First-principles data

Q: What does DFT (LDA) give for perovskite SrZrO3 with 1 Zr replaced by Y and 1 O by F in a supercell of 8 formula units (zero-stress geometry in P1, lowest-energy atomic arrangement found, axes chosen so that a_pc ≤ b_pc ≤ c_pc) (remark: not checked against measurements; includes local shifts around the defects)?
A: The mean polar off-centring of zirconium along the a axis is 0.015 Å, the average polar shift of Zr in the b direction is 0.002 Å and the average c-axis polar displacement of zirconium atoms is 0.006 Å.

Task: estimate the DFT (LDA) result for perovskite BaZrO3 with 1 Zr replaced by Y and 1 O by F in a supercell of 8 formula units (lowest-energy configuration found, zero stress, space group Cm, pseudocubic axes with a ≤ b ≤ c) (remark: not checked against measurements; includes local shifts around the defects).
Answer: mean polar off-centring of zirconium along the a axis 0.013 Å, average polar shift of Zr in the b direction 0.000 Å and average c-axis polar displacement of zirconium atoms 0.000 Å